Simulation summary

* Au4Al5Zn3 (space group P-42m), neutral O interstitial, 24-atom cell: PBE maximum displacement of a host atom from its unrelaxed position 0.915 Å
* NaRbClI(110) (space group P4mm), 6.5 Å thick film: SCAN (remark: doubtful: it includes the strain energy of another functional's geometry) E_surf 0.13 J m⁻²